Simulation summary

a-InGaZnO4 (low density, 4.75 g/cc), nearest metal to an H on metal at an O vacancy holding two H (charge 0) by r2SCAN (remark: such values missed their lab check, which had only other elements; a learned potential made the glass; some sites include a lasting rearrangement of the glass) -> mean magnitude of the ¹¹⁵In quadrupolar coupling constant C_Q over 6 sites where that atom is In 283 MHz, unsigned quadrupolar coupling C_Q of the ¹¹⁵In nucleus, lowest value among 6 sites where the species is In 92 MHz, max. absolute ¹¹⁵In QCC (C_Q, 6 In sites) 481 MHz, ¹¹⁵In NQCC (C_Q) magnitude scatter (1σ, N = 6 In sites) 156 MHz
amorphous indium gallium zinc oxide with an atomic ratio of In:Ga:Zn = 2:1:2, O atom (bonded to 1 Ga and 2 Zn; 3.04 Å from the defect) at an O vacancy with one H 2.2 Å away (charge -1; as H on metal; the missing O was bonded to 1 In and 3 Zn; the metals nearest to the vacant site are Zn at 1.5 Å, In at 1.9 Å, Zn at 2.4 Å, Zn at 2.5 Å and Zn at 3.7 Å) by r2SCAN (remark: such values missed their lab check; a learned potential made the glass; metals trap two of the electrons, and in HSE06 such forms are almost never as stable as charge +1) -> ¹⁷O quadrupolar coupling constant C_Q 4.70 MHz, quadrupolar asymmetry parameter ηQ 0.49
gallium monoarsenide, Pt in an interstitial position, charge +1, spin 1/2, about C1 symmetry, nucleus: Ga with 3 As at 2.40 to 2.57 Å and 1 Pt at 2.43 Å, 3.0 Å from the atom with the most spin by HSE06 (remark: the isotropic part lacks core polarization) -> gallium-69 hyperfine parameter along the principal axis of weakest coupling 35.2 MHz, intermediate-magnitude principal value of the ⁶⁹Ga hyperfine tensor 43.8 MHz, largest-magnitude principal value of the ⁶⁹Ga hyperfine tensor 58.6 MHz
zircon-type hafnium(IV) silicate, F–N complex (F_O–N_O), lowest-energy configuration for each charge state by HSE06 (remark: its two charges lie on unlike sites or axes; not checked against measurements) -> (+/0) thermodynamic transition level above the valence band edge 2.14 eV, pressure derivative of the (+1/0) level position above the valence-band maximum -5 meV/GPa, pressure dependence of the (+1/0) level depth below EC, d(EC − ET)/dP 29 meV/GPa
amorphous Al2O3 with 7.2 OH per nm², surface O atom (bonded to 3 Al; accepting an H bond from O; 2.9 Å below the adsorbate-free surface's top heavy atom) beside the adsorbed product of the step O-H* + Si2Cl6 → O-Si(SiCl3)Cl2* + HCl (SiCl3 = trichlorosilyl), coverage 0.90 per nm² by r²SCAN on r²SCAN+rVV10 geometries (remark: one small patch, and a learned potential made the glass; the surface is metastable, as it has a lower form; the product may have lower forms) -> Bader atomic charge q(O) in the electronic ground state -1.63 e, Bader charge of O with the core hole (hole charge included) -0.93 e
gaseous MnH, name: manganese monohydride by binary-encounter-Bethe (BEB) theory on G0W0 levels//ωB97X-D3(BJ) (remark: not checked against measurements; a ground state's spin is unsure) -> maximum total ionisation cross section by electron impact 4.89 Å², peak position of the electron-impact ionization cross section 58 eV
gaseous [CuBr]2, name: copper monobromide dimer by binary-encounter-Bethe (BEB) theory on G0W0 levels//ωB97X-D3(BJ) (remark: not checked against measurements) -> total electron impact ionisation cross-section at 70 eV 13.6 Å², total electron impact ionisation cross-section at 100 eV 14.2 Å², total electron impact ionisation cross-section at 200 eV 13.0 Å², total electron impact ionisation cross-section at 500 eV 8.93 Å², total electron impact ionisation cross-section at 1000 eV 5.84 Å²
hydroxylated rutile SnO2(110), with 4.7 terminal OH and 4.7 bridging OH per nm², reaction O-Sn(iPr)(NMe2)2* + H2O → O-Sn(iPr)(NMe2)(OH)* + HNMe2 (co-reactant's ligand exchange; following O-H* + Sn(iPr)(NMe2)3 → O-Sn(iPr)(NMe2)2* + HNMe2; the grafted Sn is bonded to one O of the surface), 1.29 nm² cell by HSE06-D3(BJ)//r²SCAN+rVV10 (remark: not checked against measurements; charge probably enters the slab's conduction band, so it's sensitive to the k-mesh and method; sensitive to the slab's thickness) -> reaction energy from separated reactants to separated products, best site found -0.33 eV
SiH3SiHSiH3 adsorbed on a silicon-terminated C54 TiSi2(111) surface already carrying 1.7 C6H6 per square nanometer, surface cell area 1.82 nm² by rev-vdW-DF2 (remark: this method missed its lab check on clean surfaces; an adsorbate has partly split; the clean surface's cell may differ in width) -> ΔE_ads relative to the clean surface (positive = weaker adsorption) -0.08 eV
Zr(MeCp)(CH3) adsorbed on Al-terminated D023-ZrAl3(110) by rev-vdW-DF2 (remark: this method missed its lab check) -> formation energy E_f with respect to solid zirconium and gaseous CH4 and H2 4.25 eV
zinc-blende ZnSe [F-43m], Sn on Se's site, neutral, 2 unpaired electrons by r2SCAN (remark: rough, as its electronic state depends on the k-points) -> distance between Sn and its nearest Zn neighbour 2.53 Å, distance from Sn to each of its 2nd to 3rd closest Zn neighbors 2.62 Å, separation between tin and its 4th closest neighboring zinc atom 2.69 Å
originally bare monoclinic ZrO2(-111) on which O has been replaced by 2 F at 0.8 per nm², recoil ejection of ZrF from the surface, ZrF with its bridging ligands kicked collectively along the outward normal, 5 Zr–O + 1 Zr–F + 1 F–Zr bonds to the surface, Zr depth 1.15 Å below the top atom, cell area 1.33 nm², 0 K by PBEsol on r²SCAN geometries (remark: not checked against measurements) -> rigid separation energy of neutral ZrF from the surface (no atoms relaxed) 20.99 eV
β-Si3N4(0001) functionalized with NH2 at 6.0/nm² and NH at 6.0/nm², band of the antisymmetric N-H stretch of weakly hydrogen-bonded NH2 bonded to Si (3 modes per cell) at the reacting site before the step N-H* + Mo(NtBu)2(NMe2)2 → N-Mo(NtBu)2(NMe2)* + HNMe2, cell area 1.5 nm² by rev-vdW-DF2 (remark: not checked against measurements) -> out-of-plane IR intensity per cell 11 km/mol
gaseous Zr(NMe2)3(SMe)⁻, doublet, anion of: tris(dimethylamido)(methanethiolato)zirconium by ωB97X-D3(BJ) -> SMe Hirshfeld spin 0.12
Co [P63/mmc], free-standing 1.19 nm thick (0001) film, 6 atomic layers, with 9.6 F atoms/nm² adsorbed in an ordered layer on the top face by RPBE on rescaled PBEsol geometries -> DOS at EF per conductor atom 0.927 states/(eV atom)
wurtzite ZnO [P63mc], Ag on Zn's site next to a vacancy of Zn, charge +1, spin 1, about C1 symmetry, nucleus: O with 3 Zn at 1.97 to 1.99 Å and 1 Ag at 2.25 Å, 6.25 Å from the atom with the most spin by HSE06 (remark: the ground state is unsure) -> principal component of A(¹⁷O) with the smallest absolute value 4.89 MHz, intermediate-magnitude principal value of the ¹⁷O hyperfine tensor 5.32 MHz, ¹⁷O A-tensor eigenvalue of largest magnitude 44.5 MHz, core-polarization contribution to the ¹⁷O isotropic hyperfine coupling constant -11.4 MHz
carborundum [No. 216], pure shear stress on the (001) plane in the [100] direction by r2SCAN -> strain normal to the shear plane at 21% shear strain 4.1 %, strain normal to the shear plane at 24.5% shear strain 5.2 %, strain normal to the shear plane at 28% shear strain 6.3 %, strain normal to the shear plane at 31.5% shear strain 7.4 %, strain normal to the shear plane at 35% shear strain 8.7 %, strain normal to the shear plane at 35.9% shear strain 9.5 %
an extra W atom in amorphous Ta3N5, mean over cells' lowest sites by r²SCAN+rVV10 on r²SCAN geometries (remark: not checked against measurements; a learned potential made the glass; charge or spin leaves the guest in some cells; an electronic state is unsure; a charge between them is left out, as it didn't stay on the guest) -> (6+/4+) thermodynamic transition level above the valence band edge 1.26 eV
orthorhombic Pca2₁ Hf0.5Zr0.5O2, (011) film, -2% biaxial strain, Hf16Zr16O64 SQS cell, homogeneous polarization switching via the tetragonal phase by LDA (remark: not checked against measurements) -> polarization switching barrier 51.1 meV per formula unit, spontaneous polarization Ps (half the switched charge along c) 60.1 μC cm⁻²
TaSi2 [P6222], Hf migration by the vacancy mechanism, on Ta's site, paired with a vacancy of Ta, rich limits set by the pure elements or spontaneous vacancies, ignoring other compounds by optB86b-vdW on r²SCAN geometries (remark: the same calculation in r2SCAN missed its lab check; an upper bound; diffusion in real samples may be far faster) -> activation energy of diffusion with equilibrium vacancies, Ta-rich 8.49 eV, activation energy of diffusion with equilibrium vacancies, Si-rich 7.13 eV
dysprosium sesquioxide [No. 206], Ca on the Dy site, substitutional site 8a, coordination number 6 with O ligands, mean bond length at the site 2.28 Å by DD-RSH-CAM (remark: the host's gap may be too wide; set by a bond between the host's own atoms, which hardly bind the guest; this method missed its lab check; 4f levels left out) -> (2+/+) thermodynamic transition level above the valence band edge 0.82 eV
freestanding HfO2 membrane with (011) faces and 8 cation layers, derived from the centrosymmetric Pbcn polymorph, Miller indices referred to a 4.9 × 5.7 × 5.2 Å cell, 2 H2O adsorbed per 38 Å² surface cell on each side by r²SCAN+rVV10 (remark: not checked against measurements; sensitive to the arrangement of H) -> average bond length of 2-fold coordinated O at the surface with the lower vacuum level 1.98 Å, Bader charge averaged over O sites bound to 2 cations on the face of lower vacuum level -1.28 e, average bond length of 3-fold coordinated O at the surface with the lower vacuum level 2.10 Å, Bader charge averaged over O sites bound to 3 cations on the face of lower vacuum level -1.33 e, mean bond distance of OH attached to 1 cation on the side with the lower vacuum level 1.99 Å, ⟨q_Bader⟩ for OH coordinated by 1 cation on the lower-E_vac surface -0.66 e
monoclinic gallium sesquioxide, Bi on the Ga site, octahedral Ga site, neutral charge state, defect concentration 1 × 10²⁰ cm⁻³, directionally averaged by PBEsol (partly with r²SCAN force constants) + T-matrix and Boltzmann transport (remark: the same calculation in r2SCAN missed its lab check) -> κL (300 K, defect mass perturbation only) 13.8 W/(m K), LTC at 300 K with the defect modelled solely by changes in interatomic force constants 12.9 W/(m K)
AlEt3 adsorbed on Si(100)-(2×1), with one NH2 and one H on each dimer, and every NH2 on the same side of the row, molecular adsorption, coverage 0.85 nm⁻² by rev-vdW-DF2//r²SCAN+rVV10 (remark: not checked against measurements; counts from the monomer, though the vapour can be largely dimers) -> adsorption energy, negative when adsorption is favourable -1.36 eV
α-cristobalite SiO2(101) with 4.9 single silanols per nm², reaction O-Ru(C5H5)* + O3 → O-Ru(C5H5O3)* (oxidant's insertion; following O-H* + RuCp2 → O-Ru(C5H5)* + CpH; the grafted Ru is bonded to one O and one OH of the surface), 1.63 nm² cell by r²SCAN+rVV10 (remark: not checked against measurements; the surface has already gained unpaired spins) -> pre-reaction adsorption energy, negative when bound -1.19 eV
adlayer of MoCp on Si-terminated Mo5Si3(110), surface cell area 1.01 nm² by optB88-vdW//rev-vdW-DF2 (remark: not checked against measurements; a forced packing, past saturation) -> adlayer formation energy per adsorbate at 5.0/nm², with bulk Mo, gaseous CH4 and gaseous H2 as reference states 5.61 eV
gaseous CuCl(OH2), name: aquachlorocopper by binary-encounter-Bethe (BEB) theory on G0W0 levels//ωB97X-D3(BJ) (remark: not checked against measurements) -> maximum total ionisation cross section by electron impact 9.65 Å², peak position of the electron-impact ionization cross section 102 eV
Mo(110) (clean surface), C atom (bonded to 2 H and 2 C; one of 2 alike) of intact adsorbed (benzene)(1,3-cyclohexadiene)ruthenium, coverage = 0.89/nm2 by r²SCAN+rVV10 (remark: partly dissociated, with a bond stretched by over 18%) -> perpendicular height above the outermost heavy atom of the adsorbate-free substrate 3.3 Å
hydroxylated (111) surface of bixbyite-type In2O3 with a bridging OH coverage of 3.4 nm⁻², C atom (in C2H6InO; bonded to 3 H and In) of the adsorbed product of the step O-InMe2* + H2O2 → O-InMe(OMe)* + H2O (earlier: InMe3 binds at O-H and loses Me as CH4), coverage = 0.56/nm2 by r²SCAN ΔSCF on r²SCAN+rVV10 geometries (remark: its lab check passed, but had no case like this; the product may have lower forms) -> C 1s BE (vs. E_vac of the adsorbate-free surface, one-point calibration to experiment) 288.73 eV
O-modified W(110) (4.7 O nm⁻² added to the bare surface), recoil ejection of WO2 from the surface, kick along the outward normal to the group WO2 as a whole with ligands that it shared with its neighbours, which has 10 W-W and 4 O-W bonds to the surface and whose W lies 1.15 Å below the highest atom, 0.85 nm² cell at 0 K by RPBE on r²SCAN geometries (remark: the same calculation in r2SCAN missed its lab check on differences between elements' cohesive energies) -> rigid separation energy of neutral WO2 from the surface (no atoms relaxed) 14.01 eV
amorphous In-Ga oxide (In:Ga = 1:2), O atom (bonded to 1 In and 2 Ga; 3.49 Å from the defect) at an O vacancy holding one H (charge -1; as H on metal; the missing O was bonded to 1 In and 2 Ga; nearest metals Ga at 1.6 Å, In at 1.7 Å, Ga at 2.1 Å, Ga at 3.2 Å and Ga at 3.8 Å) by LAK on r²SCAN geometries (remark: such values missed their lab check; a learned potential made the glass; metals trap two of the electrons, and in HSE06 such forms are almost never as stable as charge +1) -> ¹⁷O quadrupolar coupling constant C_Q 4.83 MHz
O incorporated interstitially just under the mixed Al–Ru termination of RuAl(110), 1.3 O atoms/nm², lowest-energy site within 2.15 Å below the surface by rev-vdW-DF2 -> frozen-host frequency of the lowest-lying of the three vibrational modes of the oxygen atom 276 cm-1, O local vibrational mode (LVM) frequency, middle of three, host frozen 333 cm-1, largest of the three oxygen vibration frequencies in the rigid-lattice approximation 543 cm-1